zinc-blende GaAs, antisite As on the Ga sublattice neighboring antisite Ga on the As sublattice, charge +1, spin 1/2, about Cs symmetry by HSE (remark: probably depends on the cell's size; sensitive to the k-mesh) => total spin population on the As atoms 0.42 electrons, total spin population on the Ga atoms 0.57 electrons